Within r2SCAN meta-GGA, a Ga vacancy with 3 added H near the amorphous SiO₂/amorphous InGaZnO₄ interface (at a depth of 2.6 Å in amorphous InGaZnO₄ from interface 1) (remark: one site in one model; the defect moves or rebonds away from this site; includes a wider rearrangement of the stack; not checked against measurements) is found to have an EB (bound if positive) relative to 3 separate interstitial H atoms at 6.0 Å in a-InGaZnO₄, for EF = E_VBM(a-InGaZnO₄) of -0.12 eV.